Computed values

We ran r2SCAN meta-GGA on ZnCdTl<sub>2</sub>F<sub>6</sub> (space group Fm-3m, no. 225) and found that its formation energy is -2.3 eV/atom.
When In<sub>5</sub>Rh<sub>4</sub>Fe (space group P4/mmm, no. 123) is calculated with MACE-MPA-0 (machine-learned potential), the shear modulus (Hill average) is 42.60 GPa, the Young's modulus (Hill average) is 115.3 GPa, the elastic constant C11 is 157.0 GPa, the elastic constant C12 is 119.9 GPa, the elastic constant C13 is 118.4 GPa and the elastic constant C33 is 151.8 GPa.
When Cd<sub>2</sub>MgCaBa<sub>2</sub>P<sub>2</sub>As<sub>2</sub> (space group Cm, no. 8) is calculated with HSE06 hybrid DFT, the lattice constant a is 17.66 Å, the lattice constant b is 4.331 Å, the lattice constant c is 6.873 Å, the density is 4.901 g/cm³, the mean distance to the nearest neighbour is 2.799 Å and the β of the conventional cell is 90.73 °.
When AuSnSb (space group P-43m) is calculated with MS0, the volume is 25 Å³/atom.
When ZnPb<sub>2</sub>MgTe<sub>4</sub> (space group I-4, no. 82) is calculated with r2SCAN meta-GGA, the formation energy is -0.5 eV/atom.
When PbBaAsCl (space group Pmm2, no. 25) (fixed BaPbPCl cell) is calculated with DFT-LDA, the density of states within about 0.2 eV of the Fermi level is 0.312 states/eV per atom.
We ran MACE-MPA-0 (machine-learned potential) on MnCu<sub>2</sub>GeSe<sub>4</sub> (space group Pmn2<sub>1</sub>, no. 31) and found that its lowest optical phonon at the zone centre (negative if imaginary) is 36.51 cm⁻¹.
We ran HSE06 hybrid DFT on Cu2InAlS2Se2 (space group P1) (at 4.5 GPa) and found that its calculated smallest direct gap is 1.989 eV and its hole mass (harmonic mean over directions) is 0.477 m_e.
We ran rSCAN on MgHgTe2 (space group Pmn21) and found that its mean electron effective mass is 0.10 m_e.
We ran SevenNet-0 (machine-learned potential) on W<sub>2</sub>NiCoP<sub>4</sub> (space group P-3m1, no. 164) and found that its bulk modulus is 180 GPa.
When AsCl3 (space group R-3) (at 3 GPa) is calculated with B1WC, the calculated smallest direct gap is 4.646 eV.
We ran MACE-MPA-0 (machine-learned potential) on Ni<sub>2</sub>Pt<sub>3</sub>Ir<sub>2</sub> (space group R3m, no. 160) and found that its shear modulus (Hill average) is 101.1 GPa, its Young's modulus (Hill average) is 269.6 GPa, its elastic constant C11 is 455.8 GPa, its elastic constant C12 is 209.8 GPa, its elastic constant C13 is 175.7 GPa and its elastic constant C33 is 395.1 GPa.
When Pb<sub>2</sub>Mn<sub>2</sub>Yb (space group I4/mmm, no. 139) is calculated with r2SCAN meta-GGA (remark: not the ground state; doubtful: it relaxed to a cell whose proportions differ from the given one's by over 8%; 4f moments left out), the density of states within about 0.2 eV of the Fermi level is 0.424 states/eV per atom, the spin polarisation near the Fermi level is -6.55 % and the largest spin moment on one atom is 4.114 μB.
When ZnMgO<sub>2</sub> (space group C2/m, no. 12) ((001)-plane biaxial strain: +3%) is calculated with r2SCAN meta-GGA, the lattice constant a is 20.24 Å, the lattice constant b is 3.088 Å, the lattice constant c is 5.090 Å, the density is 5.097 g/cm³, the mean distance to the nearest neighbour is 2.104 Å and the shortest distance from Zn to its first shell of neighbours is 2.109 Å.
When KRbS (space group Pnma, no. 62) is calculated with r2SCAN meta-GGA, the bulk modulus is 20 GPa.
We ran DFT (PBEsol) on TiWIrCu (space group Pm) and found that its density of states within about 0.2 eV of the Fermi level is 0.634 states/eV per atom.